When Sc8PTe4S3 in R-3m, #166 is calculated with DFT (r2SCAN), the L* (CIELAB colour) is 67, the color coordinate a* is 3, the b* (CIELAB color) is 15 and the chroma (C*ab) is 15.

We ran DFT (r2SCAN) on MgRhPd6 in P4/mmm, #123 and found that its L* (CIELAB colour) is 86, its color coordinate a* is 1, its b* (CIELAB color) is 3 and its chroma (C*ab) is 3.

We ran DFT (r2SCAN) on Ca2ZnGa in Amm2, #38 and found that its L* (CIELAB colour) is 80, its color coordinate a* is 9, its b* (CIELAB color) is 1 and its chroma (C*ab) is 9.

We ran DFT (r2SCAN) on LaCu2Zn3 in P6/mmm and found that its L* (CIELAB colour) is 79, its color coordinate a* is 3, its b* (CIELAB color) is -2 and its chroma (C*ab) is 3.

We ran DFT (r2SCAN) on La3Pd2Pt7 in R-3m, #166 and found that its L* (CIELAB colour) is 81, its color coordinate a* is 1, its b* (CIELAB color) is 4 and its chroma (C*ab) is 4.

When Lu5Ge3C in P6_3/mcm, #193 is calculated with DFT (r2SCAN), the L* (CIELAB colour) is 72, the color coordinate a* is -1, the b* (CIELAB color) is -5 and the chroma (C*ab) is 5.

When Tm3Pd4Ge4 in Immm, #71 is calculated with DFT (r2SCAN), the L* (CIELAB colour) is 73, the color coordinate a* is 0.00, the b* (CIELAB color) is 1 and the chroma (C*ab) is 1.

When La2Ni4Ga3Sn in P-4m2, #115 is calculated with DFT (r2SCAN), the L* (CIELAB colour) is 78, the color coordinate a* is 2, the b* (CIELAB color) is 8 and the chroma (C*ab) is 9.